{"formula": "Pd12AuSn3", "sg": "P4/mmm", "xc": "optPBE-vdW", "remark": "doubtful: the average over energy may be far from the value at the Fermi level itself, and can even change the other way", "density of states within about 0.4 eV of the Fermi level [states/eV per atom]": 0.707}
{"formula": "orthorhombic Pd₂Pt₄Ge₃", "sg": "#38", "case": "under uniaxial strain of +2% in the [010] direction", "xc": "DFT-r2SCAN", "volume [Å³ per atom]": 15.4}
{"formula": "triclinic C₇H₁₆F₃NO₃S", "sg": "#2", "case": "under 1 GPa", "xc": "HSE06+D3", "longest distance from S to its first shell of neighbours [Å]": 1.438, "change in volume [%]": -7.157}
{"formula": "Pb7SnSe8", "sg": "Fm-3m", "case": "on the lattice of Pb7SnS8", "xc": "DFT-PBEsol", "longitudinal speed of sound in a polycrystal [km/s]": 3.813, "transverse speed of sound in a polycrystal [km/s]": 2.006, "elastic Debye temperature [K]": 227.3}
{"formula": "orthorhombic Li₂HgGeS₂Se₂", "sg": "#42", "xc": "DFT-PBEsol", "remark": "without LO-TO splitting", "highest zone-center phonon frequency [cm⁻¹]": 405}
{"formula": "rhombohedral KTlCa₂Br₆", "sg": "#146", "case": "in the unit cell of KTlPb₂Br₆", "xc": "DFT-r2SCAN", "mean electron effective mass [electron masses]": 0.78}
{"formula": "trigonal Cs₂PtC₆N₆", "sg": "#162", "xc": "DFT-HSE06", "remark": "doubtful", "mean electron effective mass [electron masses]": 4.65}
{"formula": "tetragonal ZrVFe₂Ir₂Ga₂", "sg": "#115", "xc": "PBEsol+DMFT", "largest lasting moment of a d shell in the paramagnet [μB]": 0.685, "largest instantaneous moment of a d shell [μB]": 1.828, "mass enhancement of the quasiparticles": 1.926}
{"formula": "trigonal PbCd₂S₃", "sg": "#156", "xc": "PET-OMAD-S (machine-learned potential)", "volume [Å³ per atom]": 27.6}
{"formula": "rhombohedral Cd₂Hg₂SSe₃", "sg": "#160", "xc": "Stillinger-Weber (force field)", "elastic constant C44 [GPa]": 23.12, "Poisson's ratio (Hill average)": 0.294, "longitudinal speed of sound in a polycrystal [km/s]": 3.611, "transverse speed of sound in a polycrystal [km/s]": 1.951, "elastic Debye temperature [K]": 215.6}
{"formula": "CaCoRh4P2", "sg": "Immm", "xc": "PET-OMat-S (machine-learned potential)", "formation energy [eV per atom]": -0.69}
{"formula": "tetragonal Nb₅In₂Sn", "sg": "#139", "xc": "DFT-PBEsol", "density of states within about 0.2 eV of the Fermi level [states/eV per atom]": 0.526}
{"formula": "triclinic C₂₆H₁₆", "sg": "#2", "case": "under 2 GPa", "xc": "rVV10", "remark": "doubtful: the cell isn't fully relaxed", "lowest optical phonon at the zone centre (negative if imaginary) [cm⁻¹]": 59.33}
{"formula": "monoclinic Y₆N₅F", "sg": "#12", "xc": "PET-MAD-S 1.6 (machine-learned potential)", "lowest optical phonon at the zone centre (negative if imaginary) [cm⁻¹]": 146.9}
{"formula": "tetragonal Sr₂FeO₃Cl", "sg": "#129", "xc": "rev-vdW-DF2", "net magnetic moment [μB per atom]": 0.60}
{"formula": "rhombohedral Pb₄SnS₅", "sg": "#166", "case": "+4.5% shear, axes [11-20] and [1-100]", "xc": "DFT-r2SCAN", "energy relative to the unstrained cell [meV/atom]": 5.664, "shear stress [GPa]": 1.533}